Calculations on tetragonal (P42/nmc) Hf0.5Zr0.5O2 with N on 3.12% of the anion sites and compensating vacancies on 1.56% of the O sites (clamped to the polar phase's (001) plane at -2% biaxial strain, in its own lowest orientation, one quasi-random Hf16Zr16O61N2 cell) with r²SCAN+rVV10 (remark: the tetragonal cell is distorted, and is tetragonal only on average) yield a ⟨Z*⟩ of Hf of 5.28 e, a ⟨Z*⟩ of Zr of 5.38 e, a ⟨Z*⟩ of O of -2.69 e and a ⟨Z*⟩ of N of -3.30 e.